ullmannite-type IrBiSe, (001) surface plane, film thickness 6.3 Å by r2SCAN+D3(BJ)-ATM -> IP 4.74 eV
ordered ScTe0.5S0.5 [#160] by HSE06 hybrid DFT -> density of states N(E) averaged over approximately EF ± 0.2 eV 0.156 states/eV per atom, mean Fermi speed 3.267 10⁵ m/s
Fe2ZrO5 [Cmcm], neutral Fe vacancy, 48-atom cell by r2SCAN+rVV10 -> total magnetization of the cell 2 μB, largest atomic spin magnetic moment 4.005 μB
HfTi4C2N3 [C2/m] by HSE06 hybrid DFT -> computed band gap 0.00 eV
V5MoFe2 [I4/mmm], W substituting for Mo, 1 in 4 by r2SCAN meta-GGA -> density of states N(E) averaged over approximately EF ± 0.4 eV 0.659 states/eV per atom
Ti5MnRh4 [#123] by r2SCAN meta-GGA -> formation energy per atom -0.71 eV/atom
ordered Sr0.5Ca0.5LaIn2 [#166], substitutional Sn impurity at the In site (14-fold site), 1 out of 16 by PET-MAD-S 1.6 (machine-learned potential) -> substitution energy E_sub -0.33 eV
Hf3Zr2CN4 [I4/mmm], (110) surface, 9.1 Å film by GGA-PBEsol -> surface formation energy 1.71 J/m²
Ni3Si [#221] by MS-PBEl -> density of states N(E) averaged over approximately EF ± 0.4 eV 0.583 states/eV per atom
ScGaAl, thin film exposing the (001) face, approximately 8 Å thick, indexed in the ordered unit cell, with Ge on the outermost Ga sites by r2SCAN meta-GGA -> computed band gap 0.00 eV
BaZnGe3 [I4mm], (100) surface, 4.7 Å film by EV93 -> vacuum work function 3.24 eV
YHfSb [#129], neutral vacancy on the Hf sublattice, periodic cell with 24 atoms by HSE06 hybrid DFT -> density of states N(E) averaged over approximately EF ± 0.4 eV 0.566 states/eV per atom
Mg3Ag2Ga9 [#71], substitutional Li impurity at the Ag site, dopant: Li, 25% by DFT-LDA -> density of states N(E) averaged over approximately EF ± 0.4 eV 0.289 states/eV per atom
Cd2GeAs4 [Pnma], Ag substituting for Cd, 1 in 8 by r2SCAN meta-GGA -> a-axis length 7.260 Å, lattice parameter b 7.434 Å, unit cell dimension c 12.71 Å, average distance from the impurity site to the 4 nearest atoms 2.657 Å, relative change in volume per atom -1.167 %
MgZrPdCu [F-43m], neutral Zr vacancy, 32-atom cell by HSE06 hybrid DFT -> density of states N(E) averaged over approximately EF ± 0.4 eV 0.526 states/eV per atom
La4NiPt3Sn2 [#8] by r2SCAN meta-GGA -> ρ 9.668 g/cm³, mean NN distance 2.825 Å, a-axis length 8.622 Å, lattice parameter b 7.732 Å, unit cell dimension c 7.711 Å, conventional unit cell angle β 106.2 degrees
Ga2AlB2As5 [#8], (010) surface plane, film thickness 7.4 Å by HSE06 hybrid DFT -> computed band gap 1.49 eV
IrSF [#156], two-dimensional crystal, 4L by HSE06+D3(BJ) (remark: doubtful) -> IP 4.15 eV
AuF2 [#64], substitutional Cu impurity at the Au site, 1 out of 8 by r2SCAN meta-GGA (remark: doubtful: it includes the strain energy of another functional's geometry) -> substitution energy E_sub -2.82 eV
Ta4Mo [#87], (100) surface plane, film thickness 18.2 Å by r2SCAN meta-GGA -> vacuum work function 4.02 eV
AuNi3Sn3 [#8], (010) surface plane, film thickness 6.0 Å by EV93 -> density of states N(E) averaged over approximately EF ± 0.2 eV 0.672 states/eV per atom
Ni2AuCuSn4 [#164], (10-10) surface plane, film thickness 10.5 Å by GAM (remark: doubtful: it includes the strain energy of another functional's geometry) -> surface formation energy 0.65 J/m²
Ti6ZnTe2 [#189] by PET-MAD-S 1.6 (machine-learned potential) -> formation energy per atom -0.44 eV/atom
ordered Ga0.375Al0.625As [#6] by r2SCAN meta-GGA -> a-axis length 8.030 Å, lattice parameter b 4.015 Å, unit cell dimension c 11.33 Å